Calculated properties

- Al2TeSe in P-6m2, +3% shear strain between [11-20] and [0001]: PBE+D3(BJ) harmonic average of the effective mass of holes over crystal directions 0.325 mₑ, energy relative to the unstrained structure 0.683 meV atom⁻¹, shear stress τ 0.265 GPa
- MoVN$_2$ (molybdenum vanadium nitride) in P4/mmm: DFT (LDA) (remark: doubtful) net magnetization 0.00 μ_B/atom